Calculated properties

3C-SiC [F-43m], Pd on C's site, charge +2, no free-carrier scattering, 1e20 defects/cm³ / PBEsol (partly with r²SCAN force constants) + T-matrix and Boltzmann transport (remark: the same calculation in r2SCAN missed its lab check on dopants that give free carriers; the defect's scattering is probably a little low; may not be converged in the phonon mesh; from a small supercell, whose images affect the defect strongly) / lattice thermal conductivity at 200 K 231 W/(m K) / lattice thermal conductivity at 400 K 155 W/(m K) / lattice thermal conductivity at 600 K 116 W/(m K)